With HSE06 on r2SCAN geometries, we obtain for an H atom (neighbours Ga at 1.62 Å (which has 3 O), Zn at 1.88 Å (3 O); nearest O at 2.55 and 2.72 Å) at an O vacancy holding one H (charge 0; as H on metal; the missing O was bonded to 2 Ga and 1 Zn; nearest metals Ga at 1.7 Å, Ga at 1.9 Å, Zn at 2.0 Å, Zn at 3.1 Å and Ga at 3.3 Å) in amorphous oxide of Ga and Zn in the atomic ratio 2:1 (remark: not checked against measurements; a learned potential made the glass; it may ionize in a larger cell; this form is never the stable one in HSE06) a ¹H isotropic hyperfine coupling constant of 89 MHz, a principal ¹H hyperfine coupling constant of least magnitude of 84.0 MHz, a ¹H A-tensor principal value (middle by absolute value) of 86.0 MHz and a ¹H hyperfine interaction along the principal axis of strongest coupling of 96.0 MHz.

Calculations on H diffusion along the fcc Al Σ3[1-10](112) STGB with GGA-PBEsol (remark: the same calculation in r2SCAN missed its lab check) yield a Q along [1-10] (formation + migration) of 0.04 eV, a Q along [11-1] (formation + migration) of 0.19 eV, a minimum activation energy over directions, referenced to bulk diffusion of -0.13 eV and an activation energy in the easiest direction minus the bulk value, plus the segregation energy of -0.36 eV.

With RPBE ΔSCF on r2SCAN+rVV10 geometries, we obtain for an N atom (bonded to O and Co) of intact adsorbed Co(CO)3(NO) on Ru(0001) slab with an ordered (2×2) overlayer of O adatoms in threefold hcp positions (¼ monolayer) (adsorbed at an areal density of 0.99/nm²) (remark: not checked against measurements) a N 1s CLS with the bare substrate's work function added, vs. gaseous Co(CO)3(NO) (N site bonded to O and Co) of -2.99 eV.

With rev-vdW-DF2, we obtain for an antiparallel bilayer of Bi2Se3 sliding from AbCaB CbAcB to AbCaB AcBaC stacking (site order: bottom to top, uppercase = anion) (remark: the same calculation in r2SCAN+rVV10 missed its lab check; sensitive to the choice of valence shells) a Frenkel–Kontorova soliton width for a shear wall of 3.31 nm.

With r2SCAN+rVV10, we obtain for the band of the twist of CH2 bonded to two C (mixed with the twist of CH2 bonded to C and Si; one mode per cell) at the reacting site after the step N-H* + Si(nPr)(OMe)3 → N-Si(nPr)(OMe)2* + MeOH on β-Si3N4(0001) with 6.0 NH2 and 6.0 NH per nm² (1.5 nm² cell) (remark: the product may have lower forms) a portion of the band attributable to the stated motion of 66 %.

Calculations on Cu_{i}–Sn_{Hf} in m-hafnium oxide (global-minimum configuration found for each charge state) with r²SCAN (remark: not checked against measurements) yield a lowest principal elastic dipole moment at charge -1 and EF = Ev (positive sign: defect expands the lattice) of 19.8 eV, a second-largest principal value of the elastic dipole tensor Pij at q = -1 with the Fermi level at the valence band edge (positive sign for expansion) of 26.9 eV and a most positive principal value of the elastic dipole tensor for charge state -1, Fermi level pinned at the VBM (positive for an expansive defect) of 28.4 eV.

With HSE06 ΔSCF on r2SCAN+rVV10 geometries, we obtain for a surface O atom (bonded to H and Ti, and to Zr of the adsorbate; 0.4 Å above the adsorbate-free surface's top heavy atom) beside intact adsorbed ZrCl4 on hydroxylated (001) surface of anatase TiO2 with 4.7 terminal OH groups per nm² (adsorbed at an areal density of 0.78/nm²) (remark: its lab check passed, but had no case like this; the real surface's full reconstruction is left out) a BE(O 1s) relative to E_vac of the surface prior to adsorption (single-line experimental calibration) of 537.42 eV and a XPS chemical shift of O 1s from the substrate component of 1.66 eV.

With HISS, we obtain for a Si-site vacancy close to the interface of a HfO2/SiO2 bilayer on Si(001) (interface 1 (upper (001) face of Si, against SiO2), 1.7 Å into the Si, site coordinated by 4 Si, EF at VBM of Si, Si reference) (remark: one site in one model; includes a wider rearrangement of the stack; not checked against measurements) an E^f (q = 0) of 3.95 eV and an E^f (q = -1) of 4.78 eV.

With PBEsol ΔSCF on r2SCAN+rVV10 geometries, we obtain for a C atom (in C12H14Hf; bonded to H, 2 C and Hf; one of 8 alike) of the adsorbed product of the step O-Hf(MeCp)2(OMe)* + H → O-Hf(MeCp)2* + MeOH (earlier: Hf(MeCp)2Me(OMe) binds at O-H and loses Me as CH4) on α-cristobalite SiO2(101) with 4.9 single silanols per nm² (coverage 0.61 per nm²) (remark: not checked against measurements; the product may have lower forms) a core-level C 1s binding-energy shift (relative to C bonded to H, 2 C and Hf in gaseous Hf(MeCp)2Me(OMe), a mean over 4 such atoms) of -0.18 eV.

With rev-vdW-DF2, we obtain for solid Os(tmeda)(acac)2 (molecular solid in P-1, primitive cell of 2 formula units, assumed to pack like the corresponding ruthenium compound) a mean r(Os–O) of 2.044 Å, a mean r(Os–N) of 2.159 Å, a shortest H···H contact between neighboring molecules of 2.12 Å, a shortest non-bonded C...H distance between molecules of 2.75 Å and a shortest non-bonded O...H distance between molecules of 2.54 Å.

Calculations on the Al_{Ge} defect in alpha-quartz germanium dioxide (charge 0, spin 1/2, about C1 symmetry, nucleus: Ge with 4 O at 1.72 to 1.75 Å, 3.97 Å from the atom with the most spin) with HSE (remark: HSE06, which gave the structure, may spread the hole too far; the isotropic part lacks core polarization) yield a smallest-magnitude principal value of the ⁷³Ge hyperfine tensor of 3.63 MHz, an intermediate-magnitude principal value of the ⁷³Ge hyperfine tensor of 3.91 MHz and a largest-magnitude principal value of the ⁷³Ge hyperfine tensor of 4.01 MHz.

Calculations on polar orthorhombic (Pca21) ZrO2 with Y on 12.5% of the cation sites and compensating vacancies on 3.12% of the O sites (clamped to the polar phase's (001) plane at -2% biaxial strain, in its own lowest orientation, one quasi-random Zr28Y4O62 cell) with r²SCAN (remark: not checked against measurements; a more distorted form of the stress-free polar phase is lower) yield an energy above the polar Pca2_1 film of -23.8 meV per formula unit.